{"formula": "amorphous In2O3", "case": "O atom (bonded to 4 In; 2.59 Å from the defect) at an O vacancy (charge 0; the missing O was bonded to 4 In; nearest metals In at 1.7 Å, In at 2.0 Å, In at 2.3 Å, In at 2.7 Å and In at 3.4 Å)", "xc": "HSE06 on r2SCAN geometries", "remark": "such values missed their lab check; a learned potential made the glass", "¹⁷O C_Q [MHz]": 4.41}
{"formula": "amorphous indium-zinc oxide (2:1 In:Zn)", "case": "O atom (bonded to 3 In and 1 Zn; 2.67 Å from the defect) at an O vacancy with one H 2.5 Å away (charge -1; as H on metal; the missing O was bonded to 4 In; the metals nearest to the vacant site are In at 1.6 Å, In at 1.9 Å, In at 2.4 Å, In at 2.6 Å and Zn at 3.6 Å)", "xc": "LAK on r2SCAN geometries", "remark": "such values missed their lab check; a learned potential made the glass; it may ionize in a larger cell; metals trap two of the electrons, and in HSE06 such forms are almost never as stable as charge +1; the sign means little, as η is near 1", "¹⁷O C_Q [MHz]": -1.55}
{"formula": "amorphous mixed oxide of indium, gallium and zinc in the atomic proportions 4:1:1", "case": "O atom (bonded to 3 In; 3.10 Å from the defect) at interstitial H (charge +1; as a hydroxyl; nearest metals Ga at 2.6 Å, In at 2.6 Å, In at 2.8 Å, In at 3.0 Å and In at 3.3 Å)", "xc": "r2SCAN", "remark": "such values missed their lab check; a learned potential made the glass; the structure isn't a minimum in HSE06; includes a lasting rearrangement of the glass", "¹⁷O C_Q [MHz]": 4.13, "η (EFG)": 0.18}
{"formula": "amorphous mixed oxide of indium, gallium and zinc in the atomic proportions 1:4:1", "case": "O atom (bonded to 2 In and 2 Ga; to 1 In and 2 Ga without the defect; 3.33 Å from the defect) at an O vacancy holding one H (charge +1; as H on metal; the missing O was bonded to 1 In, 2 Ga and 1 Zn; nearest metals Ga at 1.8 Å, In at 2.3 Å, Ga at 2.8 Å, Zn at 2.9 Å and Zn at 3.2 Å)", "xc": "r2SCAN", "remark": "such values missed their lab check; a learned potential made the glass", "¹⁷O C_Q [MHz]": 4.04, "η (EFG)": 0.37}
{"formula": "amorphous gallium-zinc oxide (2:1 Ga:Zn)", "case": "O atom (bonded to 2 Ga and 2 Zn; 2.78 Å from the defect) at interstitial H (charge -1; as H on metal; nearest metals Ga at 1.5 Å, Ga at 2.5 Å, Ga at 2.8 Å, Ga at 3.0 Å and Ga at 3.1 Å)", "xc": "LAK on r2SCAN geometries", "remark": "such values missed their lab check; a learned potential made the glass; usually not the lowest form at this charge", "¹⁷O C_Q [MHz]": -4.01}
{"formula": "amorphous Ga-Zn oxide (Ga:Zn = 1:1)", "case": "O atom (bonded to 1 Ga and 2 Zn; 3.85 Å from the defect) at an O vacancy (charge 0; the missing O was bonded to 2 Ga and 1 Zn; nearest metals Ga at 1.4 Å, Zn at 1.9 Å, Ga at 2.0 Å, Ga at 3.3 Å and Ga at 3.4 Å)", "xc": "LAK on r2SCAN geometries", "remark": "such values missed their lab check; a learned potential made the glass", "¹⁷O C_Q [MHz]": 4.68}
{"formula": "amorphous InGaZnO4 cooled from the melt at 3 K/ps", "case": "O atom (bonded to 2 In and 1 Zn; 2.63 Å from the defect) at an O vacancy with one H 2.3 Å away (charge -1; as H on metal; the missing O was bonded to 2 In and 1 Ga; the metals nearest to the vacant site are Ga at 1.4 Å, In at 1.8 Å, In at 2.2 Å, Ga at 3.3 Å and Zn at 3.5 Å)", "xc": "HSE06 on r2SCAN geometries", "remark": "such values missed their lab check; a learned potential made the glass; metals trap two of the electrons, and in HSE06 such forms are almost never as stable as charge +1", "¹⁷O C_Q [MHz]": 4.99}
{"formula": "amorphous indium-gallium oxide (2:1 In:Ga)", "case": "O atom (bonded to 1 In and 2 Ga at 1.87 to 2.29 Å), quenched structure 8, no defects", "xc": "HSE06 on r2SCAN geometries", "remark": "such values missed their lab check; a learned potential made the glass", "¹⁷O C_Q [MHz]": 2.48}
{"formula": "amorphous gallium-zinc oxide (5:1 Ga:Zn)", "case": "O atom (bonded to 3 Ga; 2.84 Å from the defect) at interstitial H (charge -1; as H on metal; nearest metals Ga at 1.6 Å, Zn at 2.2 Å, Zn at 2.8 Å, Ga at 2.9 Å and Ga at 3.0 Å)", "xc": "LAK on r2SCAN geometries", "remark": "such values missed their lab check; a learned potential made the glass; usually not the lowest form at this charge", "¹⁷O C_Q [MHz]": 5.67}
{"formula": "amorphous In-Ga-Zn oxide (In:Ga:Zn = 3:1:1)", "case": "O atom (bonded to 1 In, 1 Ga and 1 Zn at 1.84 to 2.12 Å), defect-free, quenched sample 6", "xc": "HSE06 on r2SCAN geometries", "remark": "such values missed their lab check; a learned potential made the glass", "¹⁷O C_Q [MHz]": 4.74}
{"formula": "amorphous indium-zinc oxide (1:2 In:Zn)", "case": "O atom (bonded to 2 In and 1 Zn at 1.97 to 2.07 Å), quenched structure 3, no defects", "xc": "r2SCAN", "remark": "such values missed their lab check; a learned potential made the glass", "¹⁷O C_Q [MHz]": 1.83, "η (EFG)": 0.73}
{"formula": "amorphous In-Ga-Zn oxide (In:Ga:Zn = 3:2:1)", "case": "O atom (bonded to 2 In and 1 Ga; 3.43 Å from the defect) at an O vacancy (charge +2; the missing O was bonded to 1 In and 2 Ga; nearest metals In at 1.9 Å, Ga at 2.2 Å, Ga at 2.7 Å, Ga at 3.4 Å and Ga at 3.5 Å)", "xc": "HSE06 on r2SCAN geometries", "remark": "such values missed their lab check; a learned potential made the glass; includes a lasting rearrangement of the glass", "¹⁷O C_Q [MHz]": 5.81}
{"formula": "amorphous In-Ga-Zn oxide (In:Ga:Zn = 1:1:4)", "case": "O atom (bonded to 2 In and 2 Zn at 1.92 to 2.20 Å), defect-free, quenched sample 6", "xc": "r2SCAN", "remark": "such values missed their lab check; a learned potential made the glass", "¹⁷O C_Q [MHz]": 1.22, "η (EFG)": 0.12}
{"formula": "amorphous mixed oxide of indium, gallium and zinc in the atomic proportions 2:1:3", "case": "O atom (bonded to 1 Ga and 3 Zn; 3.02 Å from the defect) at an O vacancy holding one H (charge -1; as H on metal; the missing O was bonded to 2 In, 1 Ga and 1 Zn; nearest metals In at 2.0 Å, In at 2.2 Å, Zn at 2.5 Å, Ga at 3.0 Å and Zn at 3.1 Å)", "xc": "LAK on r2SCAN geometries", "remark": "such values missed their lab check; a learned potential made the glass; metals trap two of the electrons, and in HSE06 such forms are almost never as stable as charge +1", "¹⁷O C_Q [MHz]": 3.96}
{"formula": "amorphous mixed oxide of indium, gallium and zinc in the atomic proportions 1:3:6", "case": "O atom (bonded to 1 In, 1 Ga and 1 Zn at 1.84 to 2.12 Å) (the lower in coupling of 2 such), quenched structure 5, no defects", "xc": "HSE06 on r2SCAN geometries", "remark": "such values missed their lab check; a learned potential made the glass", "¹⁷O C_Q [MHz]": 5.14}
{"formula": "amorphous indium-zinc oxide (1:3 In:Zn)", "case": "O atom (bonded to 1 In and 3 Zn; 3.11 Å from the defect) at an O vacancy holding one H (charge +1; as H on metal; the missing O was bonded to 4 Zn; nearest metals Zn at 1.9 Å, Zn at 2.0 Å, Zn at 2.1 Å, Zn at 2.7 Å and Zn at 3.4 Å)", "xc": "HSE06 on r2SCAN geometries", "remark": "such values missed their lab check; a learned potential made the glass", "¹⁷O C_Q [MHz]": -3.29}
{"formula": "amorphous In-Ga-Zn oxide (In:Ga:Zn = 2:3:1)", "case": "O atom (bonded to 1 In, 1 Ga and 1 Zn at 1.88 to 2.12 Å), defect-free, quenched sample 3", "xc": "HSE06 on r2SCAN geometries", "remark": "such values missed their lab check; a learned potential made the glass", "¹⁷O C_Q [MHz]": -3.75}
{"formula": "amorphous In-Ga-Zn oxide (In:Ga:Zn = 2:1:2)", "case": "O atom (bonded to 1 In, 1 Ga and 2 Zn; 2.61 Å from the defect) at an O vacancy holding one H (charge -1; as H on metal; the missing O was bonded to 2 In and 2 Zn; nearest metals In at 2.0 Å, Zn at 2.0 Å, In at 2.1 Å, Zn at 2.3 Å and Ga at 3.4 Å)", "xc": "r2SCAN", "remark": "such values missed their lab check; a learned potential made the glass; it may ionize in a larger cell; metals trap two of the electrons, and in HSE06 such forms are almost never as stable as charge +1", "¹⁷O C_Q [MHz]": -2.99, "η (EFG)": 0.57}
{"formula": "amorphous indium-zinc oxide (1:5 In:Zn)", "case": "O atom (bonded to 1 In and 3 Zn; 3.39 Å from the defect) at an O vacancy holding two H (charge 0; as two H on metals; the missing O was bonded to 2 In and 2 Zn; nearest metals Zn at 2.1 Å, Zn at 2.1 Å, In at 2.2 Å, In at 2.8 Å and Zn at 3.2 Å)", "xc": "r2SCAN", "remark": "such values missed their lab check; a learned potential made the glass", "¹⁷O C_Q [MHz]": -2.46, "η (EFG)": 0.74}
{"formula": "amorphous In-Ga oxide (In:Ga = 1:1)", "case": "O atom (bonded to 2 In and 1 Ga; to 3 In and 1 Ga without the defect; 2.87 Å from the defect) at an O vacancy with one H 3.3 Å away (charge -1; as H on metal; the missing O was bonded to 1 In and 2 Ga; the metals nearest to the vacant site are In at 1.5 Å, Ga at 1.7 Å, Ga at 2.7 Å, Ga at 3.5 Å and In at 3.7 Å)", "xc": "LAK on r2SCAN geometries", "remark": "such values missed their lab check; a learned potential made the glass; metals trap two of the electrons, and in HSE06 such forms are almost never as stable as charge +1", "¹⁷O C_Q [MHz]": 3.92}
{"formula": "amorphous gallium-zinc oxide (1:2 Ga:Zn)", "case": "O atom (bonded to 1 Ga and 2 Zn; 3.94 Å from the defect) at interstitial H (charge -1; as a hydroxyl; nearest metals Ga at 2.3 Å, Ga at 2.5 Å, Ga at 2.5 Å, Zn at 3.0 Å and Zn at 3.5 Å)", "xc": "HSE06 on r2SCAN geometries", "remark": "such values missed their lab check; a learned potential made the glass; metals trap two of the electrons, and in HSE06 such forms are almost never as stable as charge +1", "¹⁷O C_Q [MHz]": 5.33}
{"formula": "amorphous indium-gallium oxide (1:2 In:Ga)", "case": "O atom (bonded to 2 In and 1 Ga; 3.43 Å from the defect) at an O vacancy holding two H (charge 0; as two H on metals; the missing O was bonded to 1 In and 2 Ga; nearest metals Ga at 2.0 Å, Ga at 2.2 Å, In at 2.3 Å, Ga at 2.8 Å and Ga at 3.5 Å)", "xc": "LAK on r2SCAN geometries", "remark": "such values missed their lab check; a learned potential made the glass", "¹⁷O C_Q [MHz]": 4.44}
{"formula": "amorphous indium-gallium oxide (3:1 In:Ga)", "case": "O atom (bonded to 3 In and 1 Ga; 3.26 Å from the defect) at interstitial H (charge +1; as a hydroxyl; nearest metals In at 2.4 Å, In at 2.6 Å, In at 2.6 Å, In at 2.8 Å and In at 2.9 Å)", "xc": "LAK on r2SCAN geometries", "remark": "such values missed their lab check; a learned potential made the glass", "¹⁷O C_Q [MHz]": -2.18}
{"formula": "amorphous indium-gallium oxide (1:5 In:Ga)", "case": "O atom (bonded to 3 Ga; 2.66 Å from the defect) at interstitial H (charge -1; as H on metal; nearest metals Ga at 1.6 Å, Ga at 2.3 Å, Ga at 2.4 Å, Ga at 2.9 Å and In at 3.2 Å)", "xc": "LAK on r2SCAN geometries", "remark": "such values missed their lab check; a learned potential made the glass; usually not the lowest form at this charge", "¹⁷O C_Q [MHz]": 6.80}